Compound	System	Theory	Remark	Result
amorphous Al2O3 with 7.2 OH per nm²	reaction [CH3S]* + MoCl5 → Cl* + [CH3S]MoCl4 at a full inhibitor layer of methanethiol (bound by MeSH + OH* → CH3S* + H2O; 4.5 per nm²), 1.11 nm² cell	optB88-vdW//r²SCAN+rVV10	not checked against measurements; one patch of a glass that a learned potential made; the slab has a lower form	ΔE_rxn (separated reactants → separated products) -0.82 eV
cyclo[CH2CH2CH2CH2CH2]* → cyclo[CH2CH2CH2CH2CH]* + H* on Mo(111)	-	r²SCAN+rVV10//rev-vdW-DF2	not checked against measurements	ΔE_rxn (species adsorbed separately) -0.52 eV
cyclo[C(CHCH)CH(O)CHCHCHCH]* → cyclo[C(CHC)CH(O)CHCHCHCH]* + H* on Ru(10-11)	-	RPBE//rev-vdW-DF2	not checked against measurements	ΔE_rxn (species adsorbed separately) -0.42 eV
the reaction PF2* → PF* + F* on Si-terminated hexagonal MoSi2(10-11)	-	r²SCAN+rVV10//rev-vdW-DF2	not checked against measurements; the surface itself rearranges	ΔE_rxn (species adsorbed separately) -0.31 eV